Computed values

Within r²SCAN on r²SCAN+rVV10 geometries, a free-standing (-201) film of 2 cation layers cut from θ (C2/m) Al2O3 (indexed on a 11.8 × 2.9 × 5.6 Å cell, bare) (remark: not checked against measurements) is found to have an energy of the crystal that it was cut from relative to the bulk α (corundum, R-3c) phase of 54.6 meV per cation.